DFT results

compound & theory & remark & log10 of the forward rate constant in s⁻¹ (200 °C) & log10 of the forward rate constant in s⁻¹ (300 °C) & log10 of the forward rate constant in s⁻¹ (400 °C) & log10 of the backward rate constant in s⁻¹ (300 °C, per site at unit coverages) \\
\hline
CH$_3$C(CH$_2$)(CH$_3$)N(ads) → CH$_3$C(CH$_3$)N(ads) + CH$_2$(ads) on Mo$_3$Si(110) with Si termination & harmonic transition-state theory on optB88-vdW//rev-vdW-DF2 & the same calculation in rev-vdW-DF2 missed its lab check on barriers & -0.8 & 1.6 & 3.3 & 3.6 \\